Simulation summary

Task: estimate the DFT (r2SCAN) result for an O atom (bonded to 1 Ga and 3 Zn; 2.93 Å from the defect) at an O vacancy (charge 0; the missing O was bonded to 4 Zn; nearest metals Zn at 1.7 Å, Zn at 1.8 Å, Zn at 2.0 Å, Zn at 3.1 Å and Zn at 3.3 Å) in amorphous Ga-Zn oxide (Ga:Zn = 1:2) (remark: not checked against measurements; a learned potential made the glass; with the core hole its sign may differ).
Answer: O 1s binding energy shift in the initial-state approximation, relative to the O mean in the pristine film 0.42 eV and ΔE_B(O 1s, initial state) with respect to the same site in the defect-free cell -0.24 eV

Task: estimate the DFT (r2SCAN) result for an O atom (bonded to 2 Ga and 1 Zn; 2.65 Å from the defect) at an O vacancy holding two H (charge 0; as two H on metals; the missing O was bonded to 3 Ga; nearest metals Ga at 1.8 Å, Ga at 2.1 Å, Ga at 2.2 Å, Zn at 3.4 Å and Ga at 3.5 Å) in a-Ga-Zn-O (cation ratio Ga:Zn = 2:1) (remark: not checked against measurements; a learned potential made the glass; with the core hole its sign may differ).
Answer: O 1s binding energy shift in the initial-state approximation, relative to the O mean in the pristine film 0.09 eV and ΔE_B(O 1s, initial state) with respect to the same site in the defect-free cell -0.03 eV

Q: What does DFT (r2SCAN) give for an O atom (bonded to 3 In; 3.10 Å from the defect) at an O vacancy holding one H (charge +1; as H on metal; the missing O was bonded to 1 In and 2 Ga; nearest metals Ga at 1.9 Å, Ga at 2.5 Å, In at 2.6 Å, In at 2.9 Å and Ga at 3.6 Å) in a-In-Ga-O (cation ratio In:Ga = 2:1) (remark: not checked against measurements; a learned potential made the glass; without the cell's charged background, about 0.2 eV higher per unit of positive charge; with the core hole its sign may differ)?
A: The O 1s binding energy shift in the initial-state approximation, relative to the O mean in the pristine film is 0.21 eV and the ΔE_B(O 1s, initial state) with respect to the same site in the defect-free cell is 0.01 eV.

Task: estimate the DFT (r2SCAN) result for an O atom (bonded to 1 In and 2 Zn; 3.22 Å from the defect) at interstitial H (charge -1; as H on metal; nearest metals Ga at 1.7 Å, Zn at 1.7 Å, Ga at 2.4 Å, In at 2.9 Å and In at 2.9 Å) in amorphous InGaZnO_x (In/Ga/Zn molar ratio 3/2/1) (remark: not checked against measurements; a learned potential made the glass; usually not the lowest form at this charge; without the cell's charged background, about 0.2 eV higher per unit of positive charge; with the core hole its sign may differ).
Answer: O 1s binding energy shift in the initial-state approximation, relative to the O mean in the pristine film -0.14 eV and ΔE_B(O 1s, initial state) with respect to the same site in the defect-free cell 0.15 eV

Q: What does DFT (r2SCAN) give for an O atom (bonded to 3 In; 3.36 Å from the defect) at an O vacancy holding one H (charge +1; as H on metal; the missing O was bonded to 1 In and 2 Ga; nearest metals Ga at 1.7 Å, In at 2.0 Å, Ga at 2.6 Å, Ga at 3.3 Å and In at 3.4 Å) in amorphous In-Ga oxide (In:Ga = 1:2) (remark: not checked against measurements; a learned potential made the glass; without the cell's charged background, about 0.2 eV higher per unit of positive charge; with the core hole its sign may differ)?
A: The O 1s binding energy shift in the initial-state approximation, relative to the O mean in the pristine film is -0.52 eV and the ΔE_B(O 1s, initial state) with respect to the same site in the defect-free cell is 0.01 eV.

Task: estimate the DFT (r2SCAN) result for an O atom (bonded to 2 Ga; to 3 Ga without the defect; 2.43 Å from the defect) at an O vacancy (charge 0; the missing O was bonded to 3 Ga; nearest metals Ga at 1.5 Å, Ga at 1.5 Å, Ga at 2.4 Å, Ga at 2.9 Å and Ga at 3.3 Å) in amorphous Ga-Zn oxide (Ga:Zn = 5:1) (remark: not checked against measurements; a learned potential made the glass; with the core hole its sign may differ).
Answer: O 1s binding energy shift in the initial-state approximation, relative to the O mean in the pristine film -0.32 eV and ΔE_B(O 1s, initial state) with respect to the same site in the defect-free cell 0.20 eV

Task: estimate the DFT (r2SCAN) result for an O atom (bonded to 3 Ga; 3.20 Å from the defect) at interstitial H (charge -1; as H on metal; nearest metals Ga at 1.6 Å, Ga at 2.3 Å, Ga at 2.4 Å, Ga at 2.9 Å and In at 3.2 Å) in amorphous In-Ga oxide (In:Ga = 1:5) (remark: not checked against measurements; a learned potential made the glass; usually not the lowest form at this charge; without the cell's charged background, about 0.2 eV higher per unit of positive charge; with the core hole its sign may differ).
Answer: O 1s binding energy shift in the initial-state approximation, relative to the O mean in the pristine film -0.65 eV and ΔE_B(O 1s, initial state) with respect to the same site in the defect-free cell -0.03 eV

Task: estimate the DFT (r2SCAN) result for an O atom (bonded to 1 Ga and 3 Zn; 3.54 Å from the defect) at interstitial H (charge -1; as a hydroxyl; nearest metals Zn at 2.4 Å, In at 2.5 Å, Zn at 2.6 Å, Zn at 3.0 Å and In at 3.0 Å) in amorphous InGaZnO_x (In/Ga/Zn molar ratio 2/1/2) (remark: not checked against measurements; a learned potential made the glass; it may ionize in a larger cell; metals trap two of the electrons, and in HSE06 such forms are almost never as stable as charge +1; includes a lasting rearrangement of the glass; without the cell's charged background, about 0.2 eV higher per unit of positive charge; with the core hole its sign may differ).
Answer: O 1s binding energy shift in the initial-state approximation, relative to the O mean in the pristine film -0.37 eV and ΔE_B(O 1s, initial state) with respect to the same site in the defect-free cell -0.01 eV